Simulation summary

crystal & symmetry & functional & remark & YAlO3–GdAlO3 mixing energy (R-3c endmembers as reference) [meV per atom] \\
\hline
GdYAl2O6 & R32 & r2SCAN+rVV10 & doubtful: it includes the strain energy of another functional's geometry & 1.018 \\